Compound, Space group, Case, Method, Remark, Result
NbWGe2Si2, Cmmm, -, HSE, doubtful: it includes the strain energy of another functional's geometry, E_f -0.27 eV/atom
CdSnBi2, "I-42d, #122", -, SCAN, doubtful: it includes the strain energy of another functional's geometry, E_f 0.04 eV/atom
InSbO3, "R3m, #160", -, SevenNet-0 (machine-learned potential), without LO-TO splitting, top zone-centre optical mode 637 1/cm
Ir4Ni, "R-3m, #166", (0001)-plane biaxial strain: -1%, r²SCAN, -, strain perpendicular to the (0001) plane 0.586 %
K2BaSnI6, "R3, #146", -, r²SCAN+D3(BJ)+SOC, doubtful: it includes the strain energy of another functional's geometry, E_f -1.63 eV/atom
Co2AlSi, "Fm-3m, #225", "ε_biax = +1.6% in the (110) plane, all other strains zero", GGA-PBEsol, without LO-TO splitting, top zone-centre optical mode 360 1/cm
ZrCoAs, F-43m, +1.2% biaxial strain in the (001) plane, r²SCAN, -, ΔE vs. the undeformed cell 4.585 meV/atom; avg. in-plane stress (+ = tension) 3.805 GPa
Zn3TeS2, "I2_12_12_1, #24", (001)-plane biaxial strain: +1%, GGA-PBEsol, doubtful, one-third of the trace of the high-frequency dielectric tensor 10.03; isotropically averaged refractive index n(λ → ∞) 3.167
CsRbK4Te2H2, "I4/mmm, #139", [110] axis strained uniaxially by -3%, r²SCAN, -, "ΔE vs. the undeformed cell 2.812 meV/atom; σ (uniaxial, tension positive) -0.911 GPa"
RbGaPH, "P6_3mc, #186", at the lattice parameters of RbAlPH, r²SCAN, -, average nearest-neighbor distance 2.098 angstrom; average distance from the Ga site to its first coordination shell 1.635 angstrom
Ti2Pt2NiCuAl2, P-4m2, -1% uniaxial strain along [001], MACE-MPA-0 (machine-learned potential), -, volume per atom 14.3 Å³/atom
Y2Cl2I3Br, "P1, #1", -, PET-OMat-S+D3(BJ) (machine-learned potential), -, modulus of rigidity (Hill average) 4.28 GPa; Hill-averaged Young's modulus 11.23 GPa; Poisson's ratio (Hill) 0.313
Mg4ZnS5, "R3m, #160", at the lattice parameters of Mg4ZnSe5, HSE, -, calculated band-gap energy 3.21 eV
WRu3AlGa, I4/mmm, -, PET-MAD-S 1.6 (machine-learned potential), -, E_f -0.39 eV/atom
Sn3Ge3C2, "R3m, #160", -, PET-OMAD-S (machine-learned potential), -, E_f 0.39 eV/atom
Cs4RbCuO2Te, "P4/mmm, #123", +3.38% [110]/[001] shear strain, HSE, -, lowest optical phonon frequency at Γ (imaginary shown as negative) 29.72 1/cm
Au5Pt3, "P4/mmm, #123", -, r²SCAN, -, lowest optical phonon frequency at Γ (imaginary shown as negative) 28.15 1/cm
Li2H4O2BrI, Pmm2, "+1% uniaxial strain along [001], other dimensions held", r²SCAN+D3(BJ), -, calculated band-gap energy 4.47 eV
Rb2K2Au4Se3S, Imm2, -, HSE, -, calculated band-gap energy 2.74 eV
tantalum monoboride (TaB), "Cmcm, #63", -, optB88-vdW, -, lowest optical phonon frequency at Γ (imaginary shown as negative) 158.9 1/cm
AgRhS2, "R-3m, #166", -, SevenNet-l3i5 (machine-learned potential), -, lowest optical phonon frequency at Γ (imaginary shown as negative) 52.76 1/cm
Li2CdSnBr6, "R3, #146", -, M06-SX, -, calculated min. direct gap 3.809 eV
Hg2Zn2TeS3, "Cm, #8", -, PBEsol+D3(BJ), doubtful: it includes the strain energy of another functional's geometry, E_f -0.42 eV/atom
CoAuCu, "P3m1, #156", (11-20)-plane biaxial strain: +2%, GGA-PBEsol, -, lowest optical phonon frequency at Γ (imaginary shown as negative) 69.54 1/cm